DFT results

1:2 ordered perovskite barium calcium tantalate, [1-100], [11-20] shear strain component = +1.5% | r²SCAN | E_strain 0.863 meV atom⁻¹ | tangential stress 1.253 GPa
CsKRb2Mg4P4 (space group #107), biaxially strained by -1% in the (100) plane | MACE-MPA-0+D3(BJ) (machine-learned potential) | E_strain 1.237 meV atom⁻¹ | mean in-plane stress (negative in compression) -0.800 GPa
BeTe (space group F-43m), +0.5% biaxial strain in the (111) plane | GGA-PBEsol | E_strain 0.351 meV atom⁻¹ | mean in-plane stress (negative in compression) 0.712 GPa
Y2CrN (space group #166), biaxially strained by -1.5% in the (0001) plane | SevenNet-l3i5 (machine-learned potential) | E_strain 3.641 meV atom⁻¹ | mean in-plane stress (negative in compression) -1.990 GPa
CaMg2H6 (space group #123), biaxially strained by +0.8% in the (110) plane | GGA-PBEsol | E_strain 0.488 meV atom⁻¹ | mean in-plane stress (negative in compression) 0.832 GPa
PtMn (space group #123), uniaxial ε_[001] = +1.6%, ε_⊥ = 0 | HSE | E_strain 2.655 meV atom⁻¹ | axial stress under uniaxial loading (tensile positive) 3.537 GPa
VAu4 (space group #139), biaxially strained by +3% in the (001) plane | MACE-MPA-0 (machine-learned potential) | E_strain 8.470 meV atom⁻¹ | mean in-plane stress (negative in compression) 2.325 GPa
Ga3P2As (space group #156), biaxially strained by -3% in the (0001) plane | GFN1-xTB (tight binding) | E_strain 19.71 meV atom⁻¹ | mean in-plane stress (negative in compression) -4.788 GPa
TlCdRhCl6 (space group P312), -0.5% biaxial strain in the (10-10) plane | GGA-PBEsol | E_strain 0.124 meV atom⁻¹ | mean in-plane stress (negative in compression) -0.145 GPa
KNa2Au3SbP (space group R3m), -0.8% biaxial strain in the (0001) plane | r²SCAN | E_strain 0.543 meV atom⁻¹ | mean in-plane stress (negative in compression) -0.444 GPa
MgZn4Se3Te2 (space group #160), +2% biaxial strain parallel to (0001), zero out-of-plane strain | LDA | E_strain 8.140 meV atom⁻¹ | mean in-plane stress (negative in compression) 2.484 GPa
Mg2Sc2MoWO8 (space group C2/m), +0.75% uniaxial strain along [010] | PET-OMat-S (machine-learned potential) (remark: not the ground state; doubtful: it relaxed to a cell whose proportions differ from the given one's by over 8%) | E_strain 0.386 meV atom⁻¹ | axial stress under uniaxial loading (tensile positive) 1.294 GPa
HgPtCl6 (space group #12), uniaxial ε_[001] = +3%, ε_⊥ = 0 | vdW-DF | E_strain 2.619 meV atom⁻¹ | axial stress under uniaxial loading (tensile positive) 0.984 GPa
K2SrSnS4 (space group I-42m), -4.5% biaxial strain in the (001) plane, other dimensions held | GGA-PBEsol | E_strain 20.78 meV atom⁻¹ | mean in-plane stress (negative in compression) -3.228 GPa
AgAlSiSe4 (space group #82), ε_[001] = -1%, uniaxial | PET-OMAD-S (machine-learned potential) | E_strain 0.240 meV atom⁻¹ | axial stress under uniaxial loading (tensile positive) -0.329 GPa
MgCd5S6 (space group #8), biaxially strained by -3.6% in the (010) plane | WC | E_strain 16.41 meV atom⁻¹ | mean in-plane stress (negative in compression) -2.868 GPa
zinc(II) sulfide (space group #160), biaxially strained by +4.5% in the (0001) plane | r2SCAN+D3(BJ)-ATM | E_strain 37.12 meV atom⁻¹ | mean in-plane stress (negative in compression) 6.402 GPa
MgSbO2F (space group #11), ε_[001] = +1%, uniaxial | vdW-DF | E_strain 0.262 meV atom⁻¹ | axial stress under uniaxial loading (tensile positive) 0.503 GPa
Co3Si (space group P63/mmc), -2.4% uniaxial strain along [0001] | GFN1-xTB (tight binding) | E_strain 5.631 meV atom⁻¹ | axial stress under uniaxial loading (tensile positive) -7.774 GPa
Sn4SiGe3 (space group #8), uniaxial ε_[001] = +1%, ε_⊥ = 0 | SevenNet-0+D3(BJ) (machine-learned potential) | E_strain 0.553 meV atom⁻¹ | axial stress under uniaxial loading (tensile positive) 0.611 GPa
epsilon-dititanium nitride (space group #136), biaxially strained by -1% in the (110) plane | MACE-MPA-0 (machine-learned potential) | E_strain 3.510 meV atom⁻¹ | mean in-plane stress (negative in compression) -4.658 GPa
Be2Hg2ZnS5 (space group #119), uniaxial ε_[110] = -3.6%, ε_⊥ = 0 | GGA-PBEsol | E_strain 8.019 meV atom⁻¹ | axial stress under uniaxial loading (tensile positive) -3.780 GPa
HfZrPtSe6 (space group #156), [11-20], [1-100] shear strain component = +3.38% | r2SCAN+D3(BJ) | E_strain 4.469 meV atom⁻¹ | tangential stress 1.758 GPa
Ga2PSb (space group #156), ε_[1-100] = +1%, uniaxial | PET-OMat-S (machine-learned potential) | E_strain 0.660 meV atom⁻¹ | axial stress under uniaxial loading (tensile positive) 0.818 GPa
Sr2SeH2 (space group I4/mmm), +2.25% shear strain between [110] and [001] | PET-OMat-S (machine-learned potential) | E_strain 0.420 meV atom⁻¹ | tangential stress 0.291 GPa
CaFe2Si2 (space group #139), uniaxial ε_[100] = +2%, ε_⊥ = 0 | HSE12 (remark: doubtful) | E_strain 3.050 meV atom⁻¹ | axial stress under uniaxial loading (tensile positive) 2.849 GPa
Al2NP (space group #31), biaxially strained by +3% in the (001) plane | GGA-PBEsol | E_strain 21.68 meV atom⁻¹ | mean in-plane stress (negative in compression) 7.591 GPa
Cs3KLi2P2 (space group #6), [001], [010] shear strain component = +3.38% | AM05 | E_strain 0.790 meV atom⁻¹ | tangential stress 0.221 GPa
ScGaZnO4 (space group #160), biaxially strained by +0.75% in the (0001) plane | GGA-PBEsol | E_strain 1.134 meV atom⁻¹ | mean in-plane stress (negative in compression) 2.145 GPa
Pb4S2SeTe (space group #99), ε_[100] = +1.5%, uniaxial | MS-PBEl | E_strain 1.151 meV atom⁻¹ | axial stress under uniaxial loading (tensile positive) 0.777 GPa
Mg2ScPd3 (space group #123), ε_[110] = -1.5%, uniaxial | GGA-PBEsol (remark: doubtful) | E_strain 1.582 meV atom⁻¹
Ba2MgF6 (space group #139), biaxially strained by +0.75% in the (001) plane | PBEsol+D3 | E_strain 0.649 meV atom⁻¹ | mean in-plane stress (negative in compression) 0.927 GPa